1. monoclinic HfTaS2Se2 [Cm, monoclinic], As incorporated on the Se sublattice (next to 3 Ta), 1-in-12 replacement: rVV10 energy of substitution 1.0 eV
2. ScPdNiSi3 [C2/m], Pt substituting for Pd, 1 in 8: MS-PBEl DOS within ~0.4 eV of EF 0.356 states/eV per atom
3. triclinic Ba2Ru3O10 [P-1, triclinic], neutral H interstitial, 30-atom supercell: r2SCAN+D3(BJ) DOS within ~0.4 eV of EF 0.515 states/eV per atom
4. Li2CdGeS4 [Pmn21], neutral Li-on-Ge antisite, 32-atom cell, from the pure elements: HSE06 formation energy 3.4 eV
5. tetragonal Sc4ZrN4 [I4/m, tetragonal]: HSE06 DOS within ~0.4 eV of EF 0.276 states/eV per atom
6. monoclinic WP2: rSCAN DOS within ~0.4 eV of EF 0.296 states/eV per atom
7. (010) orthorhombic CsOsNO3 surface [Pnma, orthorhombic], 7.3-Å-thick slab: HSE06 ionization potential (IP) 7.9 eV
8. trigonal Nb3V2CN4 [P3m1, trigonal], Ta incorporated on the Nb sublattice (site 1 of 3), 1-in-12 replacement: r2SCAN+SOC energy of substitution 0.0 eV
9. tetragonal MgY2Sc [P4/mmm, tetragonal]: PET-MAD-S 1.6 (machine-learned potential) C44 38.90 GPa, ν (Hill average) 0.335, longitudinal acoustic velocity (polycrystalline average) 4.037 km/s, transverse elastic wave velocity in the polycrystal 2.013 km/s, Debye temperature from elastic wave velocities 219.8 K
10. Rb2K2LiAgAs2 [P-1]: HSEsol me* 0.25 m₀
11. VPt4SSe9 [P3m1], As substituting for Se (site 8 of 9), 1 in 27: r2SCAN+D3(BJ) (remark: doubtful: the cells may differ in a second way, such as a distortion that only some of them made, so their differences needn't come from the stated change) DOS within ~0.4 eV of EF 0.262 states/eV per atom, spin polarisation in the vicinity of the Fermi level 39.21 %, net μ_spin per cell 4.013 μB, maximum atom-resolved spin moment 1.611 μB
12. (11-20) hexagonal NaFeH3 surface [P63/mmc, hexagonal], 7.5-Å-thick slab: PET-OMat-S (machine-learned potential) surface formation energy 0.3 J/m2